{"formula": "MgAl2SiN4", "sg": "Pmn21", "case": "(010) surface", "xc": "r2SCAN+rVV10", "semilocal ionisation energy [eV]": 5.96, "semilocal electron affinity [eV]": 1.08}
{"formula": "RbGdHgSe3", "sg": "Cmcm", "xc": "HSE06", "calculated least direct gap [eV]": 2.22, "calculated band gap with spin-orbit coupling [eV]": 2.13}
{"formula": "CdK4O3", "sg": "Cc, No. 9", "xc": "G0W0 with spin-orbit coupling", "calculated band gap [eV]": 3.20}
{"formula": "GdRh3B", "sg": "Pm-3m", "xc": "r2SCAN", "density [g/cm³]": 10.74, "energy above competing phases [meV/atom]": -51, "cohesive energy [eV/atom]": 6.10, "states at Fermi level [per eV per atom]": 0.44}
{"formula": "SnCa4S5", "sg": "I4/mmm, No. 139", "xc": "r2SCAN+rVV10", "elongation of the equilibrium shape": 1, "flatness of the equilibrium shape": 1.27, "share of the equilibrium shape on its main form of face [%]": 40, "mean surface energy of the equilibrium shape [J/m²]": 0.54, "formation energy of a 5 nm particle [eV per atom]": -1.959, "sphericity of the equilibrium shape": 0.83}
{"formula": "TiNiSi-type NiMnSi(013) surface", "xc": "r2SCAN", "work function [eV]": 4.60}
{"formula": "Sc6SbSe4", "sg": "Cmcm, No. 63", "xc": "r2SCAN+rVV10", "bulk modulus [GPa]": 84}
{"formula": "Ti2Ge3(150) surface", "sg": "Cmce, No. 64", "xc": "r2SCAN", "surface energy [J/m2]": 1.35}